Computed values

trigonal Si₂CGe (space group #156) was studied in PET-OMAD-S (machine-learned potential), where its volume equals 14.9 Å³ per atom.

Within TPSS, YErV2O8 (space group I-4) (+3% biaxial strain in the (001) plane) is found to have a largest spin moment on one atom of 2.824 μB.

monoclinic PdPtTe₄ (space group #10) was studied in DFT (PBE), where its density of states within about 0.2 eV of the Fermi level equals 0.457 states/eV per atom.

cubic AlLaO₃ (space group #221) (shear strain of +3.38% between the [001] and [110] directions) was studied in DFT (PBEsol), where its lowest optical phonon at the zone centre (negative if imaginary) equals 131.6 cm⁻¹.